First-principles data

Compound  Symmetry  Case  Theory  Remark  ⁹¹Zr isotropic hyperfine coupling constant [MHz]
baddeleyite (ZrO2)  -  nitrogen–nitrogen defect pair (N_O–N_O), charge +2, spin 1, on the O site with 3 Zr at a mean 2.09 Å and the O site with 3 Zr at a mean 2.09 Å, about C1 symmetry, nucleus: Zr with 6 O at 2.08 to 2.26 Å and 1 N at 2.29 Å, 3.04 Å from the atom with the most spin  DD-PBE0 on HSE06 geometries  the ground state is unsure; the isotropic part is numerically unsure by about 3 MHz; the isotropic part lacks core polarization  -22.4
ordered Hf0.5Zr0.5O2  Pc  tungsten–vacancy defect pair (W_Hf–V_Hf), polar orthorhombic phase, Hf and Zr in alternate (001) planes, charge -3, spin 1/2, about C1 symmetry, nucleus: Zr with 7 O at 2.03 to 2.26 Å, 3.42 Å from the atom with the most spin  DD-PBE0 on HSE06 geometries  hardly checked against measurements for such a metal; the isotropic part is numerically unsure by about 3 MHz; the isotropic part lacks core polarization  -7.54